{"compound": "trigonal ordered W0.5Mo0.5S0.5Se1.5", "space_group": "No. 156", "method": "PBE+D3(BJ)", "length of lattice vector a [Å]": 3.243, "cell parameter along the c axis [Å]": 12.59, "theoretical density [g/cm3]": 7.943, "mean distance to the closest neighbouring atom [Å]": 2.488}